Simulation summary

When NiAu (R-3m) is calculated with PBE, the max. atomic spin moment m<sub>s</sub> is 0.457 μ_B.
We ran r²SCAN+rVV10 on a two-dimensional crystal of MnPS<sub>3</sub> (C2/m) (1 layer) (remark: not the ground state) and found that its max. atomic spin moment m<sub>s</sub> is 4.388 μ_B.